Computed values

β-Si3N4(0001) terminated with 6.0 NH2 and 6.0 NH groups per nm², reaction Al-N-H* + SiH2I2 → Al-N-SiH2I* + HI (next cycle's ligand exchange; following N-H* + AlMe3 → N-AlMe2* + CH4 and then N-AlMe2* + NH3 → N-AlMe(NH2)* + CH4 and then N-AlMe(NH2)* + NH3 → N-Al(NH2)2* + CH4; the grafted Al is bonded to one N and two NH2 of the surface), calculated in a cell of 1.50 square nanometers by HSE06-D3(BJ)//r2SCAN+rVV10 (remark: r2SCAN+rVV10 missed its lab check on barriers; a barrierless path may exist; a higher saddle may lie on the way; the saddle covers only a later part of the step; the saddle covers only part of the step) => ΔE‡_rev (adsorbed products → TS) 0.57 eV
ferroelectric orthorhombic HfO2, Co in an interstitial position (Co_i), in the most stable geometry along its diffusion pathway by r²SCAN (remark: not checked against measurements) => relaxation volume ΔV_rel of the 0 charge state 8.7 Å3